Computed values

MnFeTe2 (P-3m1), +1% biaxial strain in the (0001) plane by MACE-MPA-0 (machine-learned potential) => energy relative to the unstrained cell 1.035 meV/atom, mean in-plane stress, positive in tension 0.799 GPa